DFT results

PBE+D3(BJ) run on tetragonal Rb2CaH2Cl2 (P4/mmm) (remark: doubtful) finished: directional harmonic mean hole mass ⟨1/mh*⟩⁻¹ = 2.046 mₑ
PW91 run on SiPH6F, sheet finished: directional harmonic mean hole mass ⟨1/mh*⟩⁻¹ = 3.339 mₑ
GGA-PBEsol run on LaBiAl2O6 (R32) finished: directional harmonic mean hole mass ⟨1/mh*⟩⁻¹ = 1.841 mₑ
GGA-PBEsol run on cubic HScO2 (Pa-3), at the lattice parameters of HInO2 finished: directional harmonic mean hole mass ⟨1/mh*⟩⁻¹ = 0.965 mₑ